Calculated properties

[DFT-PBEsol] Ag6 Ge2 O7 (P2_1, monoclinic), +2% [001] uniaxial strain: energy relative to the unstrained cell = 0.314 meV/atom, uniaxial stress, positive in tension = 0.317 GPa
[DFT-PBEsol] SrMoO3 (strontium molybdate(IV)) (Imma, orthorhombic), shear strain of +4.5% between the [100] and [001] directions: energy relative to the unstrained cell = 8.735 meV/atom, shear stress = 4.964 GPa